{"compound": "Sr2TiZrO6", "space_group": "C2/m", "method": "DFT-PBEsol", "volume per atom [Å³ per atom]": 13}
{"compound": "trigonal HgZnSSe", "space_group": "P3m1", "system": "+1% isotropic strain within the (0001) plane", "method": "AM05", "volume per atom [Å³ per atom]": 24}
{"compound": "Laves phase CsBi2", "space_group": "Fd-3m", "method": "WC", "volume per atom [Å³ per atom]": 37}
{"compound": "trigonal Ga2AlP3", "space_group": "P3m1", "method": "hybrid DFT (HSE06)", "volume per atom [Å³ per atom]": 20}